Computed values

[r2SCAN+rVV10] S-vacancy defect in a free-standing MoS2 monolayer (2H, tensile strain εxx = εyy = 4%): stable defect charge q (EF = midgap) = 0.00 e
[rev-vdW-DF2] cross-layer V_Se–P_Se complex in freestanding single-layer 2H-WSe2: stable defect charge q (EF = midgap) = -1 e
[r2SCAN+rVV10] S on W's site in free-standing monolayer WS2 (2H) under 2% biaxial tension: stable defect charge q (EF = midgap) = 0.00 e